Computed values

DFT (r2SCAN) run on CsHgBr₃ [No. 221] (remark: without dispersion, so weakly bound layers or chains may lie too far apart) finished: a-axis length = 5.601 angstrom [expt.: a = 5.77 Å (perovskite)]
rev-vdW-DF2 run on the reaction CCHC(CC)CHCHCC* → CCHCCHCHCC* + C2* on Ru(0001) finished: breaking C–C bond length in the transition state = 2.10 angstrom, magnitude of the imaginary vibrational wavenumber at the saddle point, slab kept rigid = 279 cm^-1, transition-state net Bader charge of the adsorbate = -2.13 e, ΔE_ZPE‡ for the forward reaction = -0.07 eV
optB88-vdW//PBE0-D3(BJ) run on gas-phase reaction AlH2(dmap) → AlH(CH3N(CH2)CH2CH(CH3)O) + H2, dmap: 1-dimethylamino-2-propoxide (remark: the same calculation in ωB97M-V missed its lab check) finished: reaction enthalpy at 298 K = 106.5 kJ mol⁻¹
r²SCAN+rVV10 run on GaN in the flat-layer P6_3/mmc-type hexagonal structure (planarity imposed), 16.7% of cation sites occupied by Lu, clamped to the wurtzite phase's (0001) plane at +1% biaxial strain, one quasi-random Ga40Lu8N48 cell finished: V/N_cation = 23.25 Å3, lattice parameter ratio c/a = 1.497, (σxx + σyy)/2 with z along the plane normal, tensile positive = -13.2 GPa
ωB97M-V/SMD//B3LYP-D4 run on second intermediate in the aqueous cleavage of the Si-C bond of Si(CH2SiH3)2F-CH2SiH3 (a cluster model of SiC or SiCO) by water, 3 further explicit waters, in pure water, associative path; at this point: adduct finished: Wiberg index of the scissile Si–C bond to the leaving group = 0.68, IAO atomic charge at the Si centre = 1.57 e, IAO charge q(C) of the leaving atom = -1.10 e, new-bond Si–O Wiberg index = 0.62
hybrid DFT (HSE06) run on C vacancy near the SiO₂/4H-SiC interface, with SiO₂ on both polar faces, 6.4 Å into the 4H-SiC from interface 1, the Si face, (0001), of 4H-SiC against SiO2, at a site bonded to 4 Si (remark: one site in one model; this method missed its lab check) finished: vertical (+2 → +1) level relative to the valence band maximum of 4H-SiC = 2.10 eV, E_relax after vertical transition (+2 → +1) = 0.55 eV, vertical (+1 → +2) level relative to the valence band maximum of 4H-SiC = 0.89 eV, E_relax after vertical transition (+1 → +2) = 0.66 eV, ΔQ (+2/+1) = 2.1 amu^½ Å
r²SCAN+rVV10//rev-vdW-DF2 run on AsI₃(cr), molecular crystal, space group R-3, 2 formula units per primitive cell (remark: the same calculation in rev-vdW-DF2 missed its lab check on differences between like compounds; the crystal's bond lengths may be wrong, to judge by measurements; the molecule's bonding changes as it leaves the crystal) finished: static-lattice sublimation energy = 94.6 kJ mol⁻¹, enthalpy of sublimation at 298 K = 89.8 kJ mol⁻¹
DFT-PBEsol run on W at the Rh/SiO₂ coincidence phase boundary, (111) plane of Rh against the O-terminated (0001) plane of α-quartz SiO₂, one solute atom per 0.81 nm², matched at 13:4 surface cells, rotated by 13.9°, SiO2 strained by -1.5% and -1.5% (remark: not checked against measurements; an idealized interface, with no sites tried inside the SiO2) finished: segregation energy at the most stable site, relative to a substitutional site in bulk Rh (negative = favorable segregation) = -1.10 eV
harmonic transition-state theory on rev-vdW-DF2 run on the reaction MoH2* + H* → MoH* + H2* on Si-terminated hexagonal MoSi2(10-11) (remark: this method missed its lab check on barriers; the surface itself rearranges; an adsorbed atom has sunk below the surface; the saddle is only one stage's, and another may be higher; DFT didn't follow the whole path) finished: 200 °C forward rate constant per site at unit coverages, log10(k/s⁻¹) = 5.3, 300 °C forward rate constant per site at unit coverages, log10(k/s⁻¹) = 6.8, 400 °C forward rate constant per site at unit coverages, log10(k/s⁻¹) = 7.8
hybrid DFT (HSE06) run on H interstitial near the SiO₂–Si(110) interface, 0.1 Å into the Si from interface 2, bonded to 2 Si at charge +1, bonded to 1 Si at charge -1 (remark: one site in one model; a metastable level; its depth differs with its charge; this method missed its lab check; includes rebonding) finished: energy level above the valence band of silicon for a vertical change of charge state from 0 to +1 = -0.12 eV, E_relax after vertical transition (0 → +1) = 1.07 eV, ΔQ (+1/0) = 5.3 amu^½ Å
r²SCAN+rVV10 run on Hf-doped rocksalt GaN with Hf on 6.25% of cation sites and charge-compensating cation vacancies on 2.08%, stress-free, one quasi-random Ga44Hf3N48 cell (remark: not checked against measurements) finished: a-axis lattice parameter = 4.238 angstrom
hybrid DFT (HSE06) run on hafnon (HfSiO₄), V_Si, charge -3, spin 1/2, about Cs symmetry, nucleus: O with 2 Hf at 2.05 to 2.13 Å and 1 O at 2.22 Å, with the most spin (remark: this charge is never the stable one) finished: Fermi contact hyperfine coupling a_iso of ¹⁷O = -69.2 MHz, ¹⁷O anisotropic HFCC A_aniso (A∥ = A_iso + 2A_aniso) = -130 MHz, ¹⁷O CQ = -14.6 MHz, asymmetry parameter η = 0.27, atomic spin population (Voronoi partitioning) = 0.868 electrons, PAW-sphere s spin population of the atom = 0.015 electrons